First-principles data

MS0 gives trigonal MgBeZnTe$_3$ (space group P3m1) (remark: doubtful: it includes the strain energy of another functional's geometry) an energy of formation of -0.57 eV/atom.
r²SCAN+D3(BJ)-ATM predicts that trigonal BaMg$_2$P$_2$O$_8$ (space group P$\bar{3}$) (remark: doubtful: it includes the strain energy of another functional's geometry) has an energy of formation of -2.96 eV/atom.
r2SCAN meta-GGA gives orthorhombic TaWSe$_4$ (space group Pmma) (remark: doubtful: it includes the strain energy of another functional's geometry) an energy of formation of -0.75 eV/atom.
HSE06 hybrid DFT predicts that monoclinic Na$_2$Sb$_2$Se$_3$S (space group Pm) has an energy of formation of -0.66 eV/atom.
DFT (PBEsol) predicts that cubic Ti$_4$Ni$_3$PtGe$_4$ (space group P$\bar{4}$3m) has an energy of formation of -0.77 eV/atom.
r²SCAN+D3(BJ) gives monoclinic Sb$_4$O$_2$S$_2$TeSe (space group Cm) an energy of formation of -0.68 eV/atom.
SCAN gives orthorhombic Pb$_4$CdTe$_5$ (space group Immm) (remark: doubtful: it includes the strain energy of another functional's geometry) an energy of formation of -0.36 eV/atom.
HSE06 hybrid DFT predicts that tetragonal Ni$_5$Zn$_2$As (space group I4/mmm) (remark: doubtful: it includes the strain energy of another functional's geometry) has an energy of formation of -0.18 eV/atom.
DFT-LDA gives triclinic Sr$_4$Ca$_6$PdIr$_3$ (space group P1) (remark: doubtful: it includes the strain energy of another functional's geometry) an energy of formation of -0.29 eV/atom.
r2SCAN meta-GGA predicts that tetragonal HfPd$_2$Au (space group P4/mmm) has an energy of formation of -0.68 eV/atom.
r2SCAN meta-GGA predicts that In7GaAs6Sb2 (space group Pm) has an energy of formation of -0.34 eV/atom.
SCAN predicts that cubic Ge$_4$TeSe$_3$ (space group Pm$\bar{3}$m) (remark: doubtful: it includes the strain energy of another functional's geometry) has an energy of formation of -0.12 eV/atom.
r²SCAN+SOC gives rhombohedral Pt$_2$Sn$_3$ (space group R$\bar{3}$c) (remark: doubtful: it includes the strain energy of another functional's geometry) an energy of formation of -0.44 eV/atom.
HSE06 hybrid DFT predicts that orthorhombic CaMn$_2$NP (space group Cmcm) (remark: doubtful: it includes the strain energy of another functional's geometry) has an energy of formation of -0.46 eV/atom.
r²SCAN+rVV10 gives Y4IrIn (space group F-43m) an energy of formation of -0.67 eV/atom.
PET-OMat-S (machine-learned potential) gives monoclinic HfNbCoGe$_2$ (space group C2/m) an energy of formation of -0.53 eV/atom.
MACE-MPA-0 (machine-learned potential) gives cubic PdCuAl$_2$ (space group Fm$\bar{3}$m) an energy of formation of -0.54 eV/atom.
r2SCAN meta-GGA predicts that YZr2Zn9 (space group R-3m) has an energy of formation of -0.35 eV/atom.
MS-PBEl gives rhombohedral Ta$_2$WB$_6$ (space group R$\bar{3}$m) an energy of formation of -0.41 eV/atom.
DFT (PBEsol) predicts that orthorhombic Cr$_3$Pt$_3$Au$_2$ (space group Cmmm) (remark: not the ground state) has an energy of formation of 0.07 eV/atom.
DFT-LDA predicts that tetragonal LaSc$_2$In$_3$ (space group P4/mmm) (remark: doubtful: it includes the strain energy of another functional's geometry) has an energy of formation of -0.51 eV/atom.
MACE-MPA-0 (machine-learned potential) gives monoclinic vanadium diselenide (space group C2/m) (remark: doubtful: it includes the strain energy of another functional's geometry) an energy of formation of -0.68 eV/atom.
r2SCAN meta-GGA predicts that InAu3Sb (space group Pmmn) has an energy of formation of -0.10 eV/atom.
SG4 gives monoclinic Ti$_3$Rh$_2$Pt$_2$ (space group C2/m) an energy of formation of -0.83 eV/atom.
Measurements on MgF2 (P42/mnm) find a formation enthalpy of -1102 kJ/mol (sellaite, 298 K). PET-MAD-S 1.6 (machine-learned potential) gives rutile magnesium fluoride an energy of formation of -3.86 eV/atom.
DFT (PBEsol) gives Cs4Rb4Te3Se (space group I4mm) an energy of formation of -1.02 eV/atom.
DFT (PBEsol) predicts that monoclinic Mn$_2$CoPd$_8$ (space group C2/m) (remark: doubtful) has an energy of formation of -0.09 eV/atom.
DFT (PBEsol) gives rhombohedral BaOsF$_6$ (space group R$\bar{3}$m) an energy of formation of -2.52 eV/atom.
r2SCAN meta-GGA gives monoclinic MnFeCo$_3$Ni$_3$ (space group C2/m) (remark: doubtful) an energy of formation of -0.09 eV/atom.
DFT (PBEsol) predicts that monoclinic Co$_3$Cu$_2$NiAl$_6$ (space group Pm) has an energy of formation of -0.50 eV/atom.
HSE06 hybrid DFT predicts that hexagonal Cd$_3$SSe$_2$ (space group P6$_3$mc) has an energy of formation of -0.77 eV/atom.
r2SCAN meta-GGA predicts that Ti5Ru (space group P4/mmm) has an energy of formation of -0.24 eV/atom.